crystal	system	theory	remark	Δγ$_{GB}$ (specific resistance change from the clean GB) [fΩ m²]	RA product [fΩ m²]	mean electron reflectance [%]	area-normalised Landauer conductance, G/A [×10¹⁵ S/m²]
P at the Σ13 (431)[-111] symmetric tilt grain boundary in bcc Mo	substituting for Mo, 3.95 solute atoms per nm²	LAK + Landauer transport	the same calculation in r2SCAN missed its lab check on pure metals' clean boundaries; the solute changed the boundary's structure; may not be converged	0.158	1.02	53.7	0.5265
C-containing (21$\bar{3}$1) twin boundary (TB) in HCP Ru	interstitial solute, areal density 1.07 nm⁻²	r2SCAN + Landauer transport	this method missed its lab check on pure metals' clean boundaries; may not be converged	-0.042	0.725	52.4	0.7224
Si-decorated Σ3(112)/[1$\bar{1}$0] STGB in fcc-Cu	on Cu sites, solute coverage 1.6 atoms/nm²	PBEsol + Landauer transport	the same calculation in r2SCAN missed its lab check on pure metals' clean boundaries; may not be converged	0.081	0.185	17.2	0.9335